DFT results

crystal  space group  case  functional  remark  result
W (110), bare  -  reaction [C5H14NSi]* + AlEt3 → Et* + [C5H14NSi]AlEt2* (AlEt3 = triethylaluminium) at a full inhibitor layer of (dimethylamino)trimethylsilane (bound by SiMe3(NMe2) → SiC5H14N* + ½ H2; 2.0 per nm²), 1.48 nm² cell  r2SCAN+rVV10  -  transition-state Al–N distance (reacting atoms) 2.01 Å; transition-state Al–C distance (reacting atoms) 2.48 Å; transition-state C–W distance (reacting atoms) 3.28 Å
2H-MoSe$_{2}$ (P63/mmc) with a substitutional Nb_Mo density of 6.7×10²⁰ cm⁻³ (4.17% of the Mo sublattice)  -  bulk layered crystal, periodic array of neutral dopants, at the undoped r2SCAN+rVV10 lattice, no spin-orbit coupling  HSE06 on r2SCAN+rVV10 geometries  not checked against measurements  doped-to-undoped band velocity ratio at the Fermi surface, corrected for supercell band folding 0.99; unfolded spectral weight at the Fermi level 83 %; fraction of the band's weight on niobium at the Fermi surface 5.6 %; Fermi-surface band character from the original atom on the dopant site, before substitution 3.2 %
pair of neutral As and Ba atoms in vacuum  -  lowest electronic state found, classical scattering by the repulsive part of the potential, by centre-of-mass energy  scalar-relativistic MP2  not checked against measurements; less sure, as one determinant describes the pair poorly  elastic momentum-transfer cross section Q$_{m}$ at 100 eV 5.30 Å²; elastic momentum-transfer cross section Q$_{m}$ at 300 eV 3.24 Å²
cleavage of the Si–F bond by water, assisted by HF, in the Si(SiH$_{3}$)$_{3}$–F cluster model of halogen-etched silicon in aqueous solution  -  3 further explicit waters, etchant at 1 mol/L, associative path  r2SCAN-D4/SMD//B3LYP-D4  this method missed its lab check; the change with temperature is unreliable  log10 k (Eyring, per bond, k in s⁻¹, 80 °C, 1 M etchant) 1.4
the gas-phase reaction HfBr3 → HfBr2 + Br  -  -  RPBE//PBE0-D3(BJ)  not checked against measurements  Δ$_{r}$H(298 K) 412.4 kJ/mol
gaseous W(OH)  -  name: hydroxotungsten  ωB97M-V without VV10//ωB97X-D3(BJ)  not checked against measurements; a ground state's spin is unsure  rotationally averaged electronic polarisability in the static limit 11.0 Å3
non-crystalline In-Zn oxide of metal composition In:Zn = 2:1  -  O atom (bonded to 2 In and 2 Zn at 2.04 to 2.22 Å), defect-free, quenched sample 1  LAK on r2SCAN geometries  such values missed their lab check; a learned potential made the glass  C_Q(¹⁷O) 3.32 MHz
Ce-substituted Pbca ZrO$_{2}$ (antipolar orthorhombic), Ce/(all cations) = 6.25%  -  clamped to the polar phase's (111) plane at -3% biaxial strain, in its own lowest orientation, one quasi-random Zr30Ce2O64 cell  LDA  not checked against measurements  energy above the polar Pca2_1 film -10.6 meV per formula unit
Ru (0001), bare  -  reaction Ru(EtCp)(NC4H4) → Ru(EtCp)* + NC4H4* (Ru(EtCp)(NC4H4) = (ethylcyclopentadienyl)(pyrrolyl)ruthenium), 1.01 nm² cell  rev-vdW-DF2//r2SCAN+rVV10  not checked against measurements  energy of the adsorbed products relative to the separated reactants -3.54 eV
the reaction cyclo[CH(SiI)CHCHCHCH]* → cyclo[CH(Si)CHCHCHCH]* + I* on Si-terminated NbSi2(10-12)  -  -  harmonic transition-state theory on rev-vdW-DF2  this method missed its lab check on barriers  log10 k$_{fwd}$ (s⁻¹) at 200 °C 9.5; log10 k$_{fwd}$ (s⁻¹) at 300 °C 10.5; log10 k$_{fwd}$ (s⁻¹) at 400 °C 11.1; log₁₀(k_−1/s⁻¹), reverse step, per site with θ = 1 for each reacting adsorbate, T = 300 °C 3.5
w-GaN:La with La at 16.7% of cation sites  -  (0001) film at -2% biaxial strain, one quasi-random Ga40La8N48 cell  r²SCAN  not checked against measurements  low-frequency dielectric constant for E ⊥ c, clamped cell 12.38; static relative permittivity ε$_{r}$ along c at constant strain 14.32
splitting of surface-bound MoONCl$_{2}$ into surface-bound MoOCl$_{2}$ and one nitrogen adatom on the (001) face of beta-Mo$_{2}$N terminated by molybdenum and nitrogen  -  -  rev-vdW-DF2  -  transition-state Mo–N bond length for the bond being broken 2.76 Å; magnitude of the TS imaginary frequency with the slab atoms held fixed 264 cm-1; Bader charge on the adsorbate in the transition state (net) -1.87 e; ZPE correction to the forward barrier -0.04 eV
a free-standing (111) film of 5 cation layers cut from polar orthorhombic (Pca21) ZrO2  -  polar axis c, 1×2 cell, with 1 × (OH⁻ added on the positive face and H⁺ added on the negative face) per 92 Å² cell  r2SCAN+rVV10  not checked against measurements; sensitive to the arrangement of H  vacuum level (VL) offset of the +P face with respect to the −P face -0.74 eV; ionization potential change ΔI compared with the bare slab (bulk valence band top to vacuum level, both faces averaged) -0.51 eV
C$_{2}$H$_{4}$* → 2 CH$_{2}$* on N/Ti-terminated TiN(100)  -  -  harmonic transition-state theory on r2SCAN+rVV10//rev-vdW-DF2  the same calculation in rev-vdW-DF2 missed its lab check on barriers  log10 k$_{fwd}$ (s⁻¹) at 200 °C -13.2; log10 k$_{fwd}$ (s⁻¹) at 300 °C -8.8; log10 k$_{fwd}$ (s⁻¹) at 400 °C -5.7; log₁₀(k_−1/s⁻¹), reverse step, per site with θ = 1 for each reacting adsorbate, T = 300 °C 8.2; common logarithm of the reaction probability per molecule striking the surface from the gas at 300 °C -19.8
surface reaction Al(CH$_{3}$)$_{2}$(ads) + MoCl$_{5}$(ads) → Al(CH$_{3}$)$_{2}$Cl(ads) + MoCl$_{4}$(ads) on Mo(111)  -  -  optB88-vdW//rev-vdW-DF2  this method puts whole depositions too far uphill  ΔE$_{rxn}$ (species adsorbed separately) -0.69 eV
the gas-phase dissociative electron attachment e⁻ + AcOMe → CH3OCO⁻ + CH3  -  parent molecule: methyl acetate  ωB97M-V//ωB97X-D3(BJ)  not checked against measurements  thermochemical threshold at 0 K 2.70 eV
cubic InAs  F$\bar{4}$3m  substitutional P impurity at the In site, charge +2, no free-carrier scattering, 1e20 defects/cm³  r2SCAN + T-matrix and Boltzmann transport  this method missed its lab check on dopants that give free carriers; the defect's scattering is probably a little low; the host's gap nearly or wholly closes in this functional  κ$_{L}$ (300 K, defect IFC perturbation only) 17.2 W m⁻¹ K⁻¹
hydroxylated monoclinic HfO2(-111), with 2.3 terminal OH and 2.3 bridging OH per nm²  -  reaction O-Hf(NEtMe)3* → O-HfH(NEtMe)2* + MeN=CHMe (β-hydride elimination; following O-H* + Hf(NEtMe)4 → O-Hf(NEtMe)3* + HNEtMe; the grafted Hf is bonded to two O of the surface), 1.31 nm² cell  transition-state theory on r2SCAN+rVV10  not checked against measurements; the products lie above the transition state  log10 of the rate constant in s⁻¹ at 100 °C -12.5; log10 of the rate constant in s⁻¹ at 200 °C -7.1; log10 of the rate constant in s⁻¹ at 300 °C -3.5; log10 of the rate constant in s⁻¹ at 400 °C -1.0
gas-phase dissociative electron attachment e⁻ + Te(tBu)2 → Te(tBu) + tBu⁻  -  -  B2GP-PLYP-D3(BJ)//ωB97X-D3(BJ)  not checked against measurements  thermochemical threshold at 0 K 2.07 eV
hexagonal La$_{2}$O$_{3}$  -  substitutional N impurity at the O site complexed with the La vacancy, in its lowest form at each charge  r²SCAN  not checked against measurements  relaxation volume (charge state +2, electron reservoir at the VBM) 7.3 Å3; V$_{rel}$ (q = +2, E$_{F}$ = CBM) 7.8 Å3; ∂E^f/∂ε$_{biax}$, (001) plane, tensile ε > 0, q = +2, E$_{F}$ = VBM 114 meV/%; lowest slope of formation energy vs. tensile strain among defect orientations, uniaxial stress along [100], charge +2, Fermi level at the valence band maximum 20 meV/%; upper limit over orientations of the formation energy vs. tensile strain slope, uniaxial stress along [100], charge +2, Fermi energy at the valence band edge 23 meV/%
gas-phase reaction AlH2(NEtMe) → AlH2(NHMe) + C2H4  -  -  ωB97M-V//PBE0-D3(BJ)  not checked against measurements  single-step enthalpy barrier at 298 K 313.0 kJ/mol; ΔG^‡ for one step at 298 K, 1 bar 311 kJ/mol; ΔG^‡ for one step at 500 K, 1 bar 311 kJ/mol; ΔG^‡ for one step at 700 K, 1 bar 310 kJ/mol
N-site-doped GaN (P63mc, [Te]/([Te]+[N]) = 6.25%, N_Te = 2.7×10²¹ cm⁻³)  -  periodic array of neutral dopants, at the undoped r2SCAN lattice  r²SCAN  not checked against measurements  average linear lattice strain if the cell were allowed to relax 2.407 %; fractional change in the c lattice constant if the supercell were relaxed 2.809 %; strain normal to the c axis if the cell were allowed to relax 2.205 %; doping-induced linear strain coefficient β (ε = βN) 8.76 Å3; theoretical E$_{g}$(strained) − E$_{g}$(unstrained) for the dopant-induced lattice strain alone -0.504 eV
reaction CH$_{3}$O(a) → CH$_{3}$(a) + O(a) on PtSi(011), Si termination, b < a < c axis convention  -  -  harmonic transition-state theory on rev-vdW-DF2  this method missed its lab check on barriers  log10 k$_{fwd}$ (s⁻¹) at 200 °C -10.0; log10 k$_{fwd}$ (s⁻¹) at 300 °C -6.0; log10 k$_{fwd}$ (s⁻¹) at 400 °C -3.3
methyl-terminated OSG (SiCOH) with Me/Si ≈ 0.33 (Si$_{30}$C$_{10}$O$_{55}$H$_{30}$ cell)  -  one CO molecule, at one cell's lowest site, centred 3.03 Å from the nearest atom of the undisturbed glass, closest contact C to H 2.91 Å  PBE0-D3(BJ) on r2SCAN+rVV10 geometries  not checked against measurements; the glass is a bond-switching model  solution energy (relative to the free gas, negative if bound) -0.25 eV
the gas-phase reaction Ru(CH3)Cp(CO)2 → Ru(CH3)Cp(CO) + CO  -  -  ωB97M(2)//PBE0-D3(BJ)  the same calculation in ωB97M-V missed its lab check  Δ$_{r}$H(298 K) 212.6 kJ/mol
quartz (SiO$_{2}$)  P3$_{2}$21  substitutional Cd impurity at the Si site, net spin 0 μB at charge 0 and 1 μB at charge -1  HISS  it has rearranged away from the named sites; a lower electronic state was found; such values missed their lab check  vertical optical emission energy, conduction band to defect, charge 0 before capture 0.20 eV; vertical photoionisation energy for hole release from charge state 0 8.77 eV
T-phase (P4mm) PbTiO$_{3}$ (001) layer between two grounded Pt (001) contacts  -  21 cation planes thick, ending in TiO2, fcc Pt strained to fit the film, abrupt single-domain model  r2SCAN+rVV10  not checked against measurements  algebraically smaller principal strain of the electrode made commensurate with the film (compression negative) -1.4 %; maximum principal strain of the electrode matched to the film (tensile positive) -1.4 %
Ru3Sn7  Im-3m  r2SCAN structure  PBEsol + Boltzmann transport with a constant mean free path  not checked against measurements  orbital MR (B ⊥ I, Bλ = 100 T nm, three-axis average) 5.4 %; orbital MR (B ⊥ I, Bλ = 1000 T nm, three-axis average) 120 %; orbital LMR at B × MFP = 100 T nm (mean of three axes) 3.3 %; orbital LMR at B × MFP = 1000 T nm (mean of three axes) 39 %
an O vacancy near the interface of Al2O3 on GaN(0001)  -  1.1 Å into the amorphous Al2O3 from interface 2, the N face, (000-1), of GaN against Al2O3, at a site bonded to 3 Al  HISS  one site in one model; a nearby site is lower; a lower state of another sort isn't counted; a lower structure may be missing; the same calculation in HSE06 missed its lab check  trap energy E$_{T}$ − E$_{V}$ for the +2/+1 transition, with respect to the GaN valence band 1.68 eV
the gas-phase ligand exchange Nb(CH3O)5 + Si2H6 → NbH(CH3O)4 + CH3OSiH2SiH3  -  -  PBE0-D3(BJ)//ωB97X-D3(BJ)  not checked against measurements; the saddle lies below the separated products  enthalpic barrier at 298 K from infinitely separated reactants along the singlet reaction path 20.8 kJ/mol
initially bare Cu(111), after adsorbing 1.5 Cl per nm²  -  removal of one surface atom as Cu(g), 0.66 nm² cell  RPBE//r2SCAN+rVV10  not checked against measurements; an upper bound  energy required for removal at the least strongly held site found, any ligands being taken from the surface 3.49 eV
the gas-phase dissociative ionization e⁻ + AgCl(CNMe) → Ag(CNMe) + Cl⁺ + 2 e⁻  -  CNMe: methyl isocyanide  PBE0-D3(BJ)//ωB97X-D3(BJ)  not checked against measurements  thermochemical threshold at 0 K 17.47 eV